We ran r2SCAN meta-GGA on FeMn (Pmma) and found that its average imaginary part of the interband relative permittivity (800–2500 nm) is 47.